Calculated properties

[r2SCAN] monoclinic Lu₁₅ScO₂₄ (C2, No. 5): average on-site IFC (Lu) = 262 N/m, average on-site IFC (Sc) = 229 N/m, average on-site IFC (O) = 183 N/m